crystal & space group & functional & remark & energy of mixing ΔE$_{mix}$ (reference states: NiIn$_{2}$ and NiAl$_{2}$, both in space group Fm$\bar{3}$m) [meV per atom] \\
\hline
ordered NiAl$_{0.75}$In$_{1.25}$ & P$\bar{4}$3m, cubic & MS2 & doubtful: it includes the strain energy of another functional's geometry & 52.40 \\